DFT results

Task: estimate the GGA-PBEsol result for Au1 Sb1 Ti6 (space group Pm3̄).
Answer: ω_log 21.4 meV, London penetration depth λL in the clean limit 76 nm, coherence length ξ of the defect-free superconductor 1115 nm and λep⟨(ħω)²⟩ 215 meV²